Calculated properties

Task: estimate the DFT (r2SCAN) result for decohesion between adjacent (110) planes in cubic GaN [F-43m] (cut between atomic planes 1.59 Å apart, with Ga and N outermost on both sides).
Answer: areal density of broken bonds 13.9 per nm² and longitudinal elastic constant normal to the plane 377 GPa

Task: estimate the r²SCAN with HSE06 band edges + a polaron self-interaction correction result for K on Sc's site in ScAl7N8 [Cm] (an ordered alloy) (remark: the host's gap may be too narrow).
Answer: (-/2-) double acceptor level above the valence band 2.79 eV and (-/2-) double acceptor level below the conduction band 2.56 eV

Task: estimate the optB86b-vdW on r²SCAN geometries result for solute Sb atoms in cubic Mo [Im-3m] (remark: the same calculation in r2SCAN missed its lab check on differences between solutes).
Answer: equilibrium activation enthalpy of vacancy-assisted diffusion, with its most stable site as the zero of energy 3.95 eV

Q: What does HSE06//r²SCAN+rVV10 give for (2×1)-reconstructed Ge(100) with one H on every dimer atom after H→Cl exchange of 3.1 per nm² (1.28 nm² cell) (remark: r2SCAN+rVV10 missed its lab check on level shifts)?
A: The vacuum-level shift ΔE_vac from the unmodified surface, with the slab-interior potential as reference is 1.09 eV.